Calculated properties

With DFT-r2SCAN, we obtain for NdYb2Ag2 (P4/mbm) a bulk modulus B of 45 GPa.

With r²SCAN+rVV10, we obtain for K<sub>2</sub>Sn<sub>2</sub>O<sub>3</sub> (P4<sub>1</sub>2<sub>1</sub>2, no. 92) a bulk modulus B of 32 GPa.

Calculations on Sc2AgZn (Fm-3m) with DFT-r2SCAN yield a bulk modulus B of 86 GPa.

With r²SCAN+rVV10, we obtain for MnZr<sub>3</sub>Se<sub>7</sub> (P-3, no. 147) a bulk modulus B of 43 GPa.

Calculations on Al<sub>5</sub>As<sub>3</sub>SeS<sub>2</sub> (Pmc2<sub>1</sub>, no. 26) with r²SCAN+rVV10 yield a bulk modulus B of 51 GPa.

With DFT-r2SCAN, we obtain for La<sub>6</sub>Zr<sub>3</sub>N<sub>10</sub> (C2/m, no. 12) a bulk modulus B of 128 GPa.

Calculations on LiCuSi<sub>2</sub>B<sub>12</sub> (Pc, no. 7) with DFT-r2SCAN yield a bulk modulus B of 180 GPa.

Calculations on ZnInAlSnN<sub>4</sub> (Pc, no. 7) with r²SCAN+rVV10 yield a bulk modulus B of 166 GPa.

Calculations on CsDyZnSe3 (Cmcm, #63) with r²SCAN+rVV10 yield a bulk modulus B of 30 GPa.

Calculations on ScHfFe3Al (P63mc) with DFT-r2SCAN yield a bulk modulus B of 122 GPa.

With r²SCAN+U, we obtain for CaFe<sub>2</sub>Sb<sub>2</sub>(PO<sub>4</sub>)<sub>6</sub> (R-3, no. 148) a bulk modulus B of 73 GPa.

Calculations on Cs<sub>4</sub>ZnSe<sub>3</sub> (P2<sub>1</sub>3, no. 198) with r²SCAN+rVV10 yield a bulk modulus B of 19 GPa.

Calculations on BaIr<sub>2</sub> (P4<sub>1</sub>32, no. 213) with DFT-r2SCAN yield a bulk modulus B of 105 GPa.

With r²SCAN+D4, we obtain for Sc<sub>2</sub>TaS<sub>6</sub> (R-3, no. 148) a bulk modulus B of 40 GPa.

With DFT-r2SCAN, we obtain for BaSr5V2O8(AsO4)2 (P-1) a bulk modulus B of 86 GPa.

Calculations on Pd<sub>22</sub>Se<sub>3</sub> (C222, no. 21) with DFT-r2SCAN yield a bulk modulus B of 107 GPa.

Calculations on brownmillerite barium indate with DFT-r2SCAN yield a bulk modulus B of 103 GPa.

With r²SCAN+rVV10, we obtain for Sn<sub>3</sub>SiS<sub>8</sub> (C2/m, no. 12) a bulk modulus B of 32 GPa.

Calculations on MgMoN<sub>2</sub> (R3m, no. 160) with DFT-r2SCAN yield a bulk modulus B of 260 GPa.

Calculations on Nb<sub>4</sub>KrF<sub>22</sub> (P-1, no. 2) with r²SCAN+rVV10 yield a bulk modulus B of 13 GPa.

Calculations on LiTa<sub>3</sub>N<sub>4</sub> (P-3m1, no. 164) with DFT-r2SCAN yield a bulk modulus B of 207 GPa.

Calculations on Zr<sub>3</sub>Ru<sub>4</sub>Al<sub>12</sub> (Cmcm, no. 63) with DFT-r2SCAN yield a bulk modulus B of 148 GPa.

With r²SCAN+U, we obtain for La<sub>5</sub>Mo<sub>2</sub>O<sub>12</sub> (C2, no. 5) a bulk modulus B of 136 GPa.

With DFT-PBEsol, we obtain for LaNi<sub>2</sub>In<sub>2</sub> (C2/m, no. 12) a bulk modulus B of 87 GPa.